Simulation summary

r²SCAN predicts that Cs₂ZrBi₂ (Ibam) has a volume of 50.2 Å³ per atom. r²SCAN gives the (10-12) ZrW₂N₄ surface (P-31m) a surface energy of 2.34 J/m². PBEsol against the same mixture relaxed again predicts that Ni₂Al₂GeSi (Pnma) (compare: mixture) has an energy in PBEsol above the mixture of its competing phases of 20 meV per atom. r²SCAN gives TiNiPd₂ (P4/mmm) a density of 9.69 g/cm³, an energy above competing phases of 51 meV/atom, a cohesive energy of 4.93 eV/atom and a states at Fermi level of 0.26 per eV per atom.